At the transition-state theory on rev-vdW-DF2//r2SCAN+rVV10 level, the reaction HfCl4 → HfCl3* + Cl* at a full inhibitor layer of ethanol (bound by EtOH → C2H5O* + ½ H2; 6.7 per nm²) on bare (100) face of TiN (1.78 nm² slab cell, gas phase at 10 Pa) (remark: not checked against measurements; from a constrained structure, not a true saddle; the top is only an upper limit; the top may be a constrained point on the way into the layer; with estimated vibrations) shows a log10[k(250 °C)/s⁻¹] for the adsorbed precursor state reacting of -2.1, a common logarithm of the rate coefficient for the reverse process (per second) at 250 °C of -2.4 and a log10 of the reaction probability per surface collision at 250 °C of -16.6. At the transition-state theory on rev-vdW-DF2//r2SCAN+rVV10 level, the reaction [C6H5N]H* + SiH(NMe2)3 → [C6H5N]SiH(NMe2)2* + HNMe2 (SiH(NMe2)3 = tris(dimethylamino)silane) at a full inhibitor layer of aniline (bound by aniline → C6H6N* + ½ H2; 2.7 per nm²) on W(110) (clean surface) (1.48 nm² slab cell, gas phase at 10 Pa) (remark: not checked against measurements; with estimated vibrations) shows a log10[k(250 °C)/s⁻¹] for the adsorbed precursor state reacting of -8.7. At the transition-state theory on HSE06-D3(BJ)//r2SCAN+rVV10 level, the reaction Ru(PhEt)(Et-chd) → C16H21Ru* + H* (by C-H scission; Ru(PhEt)(Et-chd) = (1-ethyl-1,4-cyclohexadiene)(ethylbenzene)ruthenium) on amorphous MoO3 with 4.1 OH/nm² (model of the native oxide on Mo) (1.46 nm² slab cell, gas phase at 10 Pa) (remark: r2SCAN+rVV10 missed its lab check on sticking probabilities; a lower path may exist; an upper limit; from a constrained structure, not a true saddle; its electronic state is in doubt; one patch of a glass that a learned potential made; with estimated vibrations) shows a log10[k(250 °C)/s⁻¹] for the adsorbed precursor state reacting of -2.4. At the transition-state theory on rev-vdW-DF2//r2SCAN+rVV10 level, the reaction O-H* + Y(MeCp)3 → O-Y(MeCp)2* + MeCpH (Y(MeCp)3 = tris(methylcyclopentadienyl)yttrium) at a full inhibitor layer of aniline (bound by aniline + OH* → C6H6N* + H2O; 4.2 per nm²), less one molecule per cell, on a-HfO2 with a surface OH coverage of 6.7 per nm² (1.19 nm² slab cell, gas phase at 10 Pa) (remark: not checked against measurements; a surface atom is drawn up, over an unknown barrier; an unconfirmed saddle; one patch of a glass that a learned potential made; with estimated vibrations) shows a log10[k(250 °C)/s⁻¹] for the adsorbed precursor state reacting of -10.9. According to transition-state theory on rev-vdW-DF2//r2SCAN+rVV10, the reaction Ru(acac)2(CO)2 → Ru(acac)(CO)2* + acac* (Ru(acac)2(CO)2 = bis(acetylacetonato)dicarbonylruthenium) at a full inhibitor layer of butanethiol (bound by BuSH → C4H9S* + ½ H2; 5.7 per nm²), less one molecule per cell, on bare Ru(0001) (1.57 nm² cell, gas at 10 Pa) (remark: not checked against measurements; from a constrained structure, not a true saddle; with estimated vibrations) has a log10[k(250 °C)/s⁻¹] for the adsorbed precursor state reacting of -32.0. At the transition-state theory on optB88-vdW//r2SCAN+rVV10 level, the reaction Ru(acac)2(CO)2 → Ru(acac)(CO)2* + acac* (Ru(acac)2(CO)2 = bis(acetylacetonato)dicarbonylruthenium) at a full inhibitor layer of aniline (bound by aniline → C6H6N* + ½ H2; 5.4 per nm²), less one molecule per cell, on bare Cu(111) (1.48 nm² cell, gas at 10 Pa) (remark: not checked against measurements; a higher saddle may lie on the way; a surface atom is drawn up, over an unknown barrier; an unconfirmed saddle; the inhibitors move aside, over an unknown barrier; with estimated vibrations) shows a log10[k(250 °C)/s⁻¹] for the adsorbed precursor state reacting of -9.0. At the transition-state theory on rev-vdW-DF2//r2SCAN+rVV10 level, the reaction O-[C6H15Si]* + HfCl4 → O-HfCl3* + [C6H15Si]Cl at a full inhibitor layer of (tert-butyl)(dimethylamino)dimethylsilane (bound by SiMe2(tBu)(NMe2) + H* → SiC6H15* + C2H7N; 2.1 per nm²), less one molecule per cell, on a-SiO2 with a surface OH coverage of 4.1 per nm² (1.45 nm² slab cell, gas phase at 10 Pa) (remark: not checked against measurements; one patch of a glass that a learned potential made; the slab has a lower form; with estimated vibrations) shows a log10[k(250 °C)/s⁻¹] for the adsorbed precursor state reacting of -6.6. According to transition-state theory on optB88-vdW//r2SCAN+rVV10, the reaction N-H* + MoCp2H2 → N-MoH(C5H5)2* + H2 (MoCp2H2 = bis(cyclopentadienyl)dihydridomolybdenum) at a full inhibitor layer of acetic acid (bound by AcOH + NH2* → C2H3O2* + NH3; 4.3 per nm²), less one molecule per cell, on amorphous Si3N4 with 4.3×10¹⁴ cm⁻² NH2 and 4.3×10¹⁴ cm⁻² NH (1.16 nm² slab cell, gas phase at 10 Pa) (remark: not checked against measurements; a structure isn't fully relaxed; from a constrained structure, not a true saddle; its edge-sharing tetrahedra may be unusually reactive; one patch of a glass that a learned potential made; the slab has a lower form; with estimated vibrations) has a log10[k(250 °C)/s⁻¹] for the adsorbed precursor state reacting of -18.9.